{"formula": "Ag", "sg": "No. 225", "case": "adsorbed Cl* on the (111) facet, unreconstructed stepped (332) surface, 13.2 Å wide terraces, close-packed B steps with triangular microfacets, Cl adsorbed in hcp hollows at the terrace center every 8.6 Å parallel to the step, each bound to 3 terrace Ag", "xc": "PBEsol", "height above the unrelaxed terrace [Å]": 1.93, "shortest Cl-Ag distance [Å]": 2.59}
{"formula": "Cu", "sg": "Fm-3m", "case": "solute Mn on the (111) surface, unreconstructed, with the B step (close-packed, with a triangular microfacet), on the vicinal (332) surface with terraces 11.7 Å wide, one Mn per 7.6 Å of step, with Mn as an adatom on the terrace, in an fcc hollow", "xc": "PBEsol", "height above the unrelaxed terrace [Å]": 1.85, "shortest Mn-Cu distance [Å]": 2.42}